Compound, Symmetry, Functional, Result, lab value
Na3O(NO2), "P-421m, #113", r2SCAN, ρ 2.33 g/cc; formation energy ΔEcp relative to the most competing phases 30 meV/atom; atomization energy per atom 3.47 eV atom⁻¹, "Na3O(NO2) (anti-perovskite type, Pm-3m): density = 2.2 g/cm³ (measured density)"
monoclinic ScOF, P21/c, r2SCAN+rVV10, ρ 3.90 g/cc; formation energy ΔEcp relative to the most competing phases -23 meV/atom; atomization energy per atom 6.78 eV atom⁻¹, -
ordered Na2W0.125Mo0.875O4, "P-43m, #215", r2SCAN, ρ 3.86 g/cc; formation energy ΔEcp relative to the most competing phases 0 meV/atom; atomization energy per atom 5.03 eV atom⁻¹, -
HfOS, "P213, #198", r2SCAN+rVV10, ρ 8.29 g/cc; formation energy ΔEcp relative to the most competing phases -19 meV/atom; atomization energy per atom 7.06 eV atom⁻¹, -
HoRhIrSi2, "P4/nmm, #129", PBEsol, ρ 10.76 g/cc; DOS at the Fermi level 0.40 per eV per atom, -
HgZn2F6, P-31m, r2SCAN+rVV10, ρ 6.32 g/cc; formation energy ΔEcp relative to the most competing phases 31 meV/atom; atomization energy per atom 3.29 eV atom⁻¹, -
CsZrRh5As2, "P4/mmm, #123", PBE, ρ 7.99 g/cc; formation energy ΔEcp relative to the most competing phases 34 meV/atom; atomization energy per atom 5.23 eV atom⁻¹; DOS at the Fermi level 0.65 per eV per atom, -
Ru2VSi, P4/mmm, r2SCAN, ρ 9.07 g/cc; atomization energy per atom 6.05 eV atom⁻¹; DOS at the Fermi level 0.406 per eV per atom, -